DFT results

amorphous InGaZnO4 (cooled at 270 K/ps), O atom (neighbours Ga at 1.88 Å (which has 5 O), In at 2.15 Å (5 O), Ga at 2.15 Å (5 O); 2.63 Å from the defect) at an O vacancy holding one H (charge +1; as H on metal; the missing O was bonded to 1 In, 1 Ga and 2 Zn; nearest metals Ga at 1.9 Å, In at 2.2 Å, Zn at 2.3 Å, Zn at 2.5 Å and Zn at 3.6 Å) by LAK on r2SCAN geometries (remark: such values missed their lab check; a learned potential made the glass; includes a lasting rearrangement of the glass) → ¹⁷O quadrupole coupling C_Q (eQV_zz/h) 4.78 MHz, EFG tensor asymmetry 0.45